Compound & Symmetry & Case & lab value & Method & Remark & Result \\
\hline
MnPdGe & P-62m & - & - & GGA-PBEsol & - & density of states within about 0.2 eV of the Fermi energy 0.307 states/eV per atom; spin polarization near the Fermi level -37.54 %; maximum site-projected spin moment 3.358 μB \\
monoclinic AuIn4 & C2/m & - & - & GGA-PBEsol & - & length of lattice vector a 6.152 angstrom; unit cell dimension b 3.552 angstrom; c lattice constant 11.07 angstrom; crystal density 9.153 g/cm³; average nearest-neighbor distance 2.922 angstrom; β (conventional cell) 100.1 ° \\
WZ aluminium arsenide(10-10) surface & - & d_slab = 14.0 Å & AlAs (F-43m): ionisation energy = 6 eV & revPBE & - & ionization potential (IP) 5.09 eV \\
tetragonal ordered MgSn0.5Si0.5N2 & I-4 & - & - & GGA-PBE & without LO-TO splitting & highest Γ-point phonon frequency 749 1/cm \\
monoclinic ordered Ge0.5Si0.5O2(010) surface & P21/c & d_slab = 8.7 Å & - & GGA-PBE & - & surface energy 0.82 J/m² \\
orthorhombic Ti2HfVGe4Si4 & C222 & - & - & PET-MAD-S 1.6 (machine-learned potential) & - & G_Hill 96.12 GPa; Hill-averaged Young's modulus 231.0 GPa; highest Γ-point phonon frequency of the simulation cell 373.3 1/cm; alloy formation enthalpy from the F222 parent compounds TiVGe2Si2 and TiHfGe2Si2 -3.099 meV atom⁻¹; Poisson's ratio from the Hill-averaged bulk and shear moduli 0.202; longitudinal sound speed in the polycrystalline material 6.181 km s⁻¹ \\
B1 zirconium(III) nitride & - & - & - & DFT-LDA & - & density of states within about 0.4 eV of the Fermi energy 0.322 states/eV per atom \\
hexagonal hafnium(IV) selenide & P63/mmc & nanosheet, N = 2 layers & - & r²SCAN & - & E_vac − E_CBM 5.58 eV \\
WSSe & - & nanosheet & - & r²SCAN & - & theoretical largest gap near EF 1.806 eV; theoretical energy separation between the highest filled and lowest empty states 1.806 eV \\
monoclinic ordered Zr0.5Ti0.5S2 & Pc & - & - & GGA-PBE & - & average distance from Zr to its 7 nearest neighbors 2.621 angstrom \\
aluminium nitride & - & substitutional Ge on the Al site (Ge_Al), -0.5% biaxial strain in the (0001) plane, 1/18 doping & - & GGA-PBEsol & - & maximum site-projected spin moment 0.185 μB \\
HfZrS2O2 & Cmmm & - & - & DFT-LDA & doubtful: it includes the strain energy of another functional's geometry & alloy formation enthalpy from the Cmmm parent compounds HfZrO4 and HfZrS4 84.68 meV atom⁻¹ \\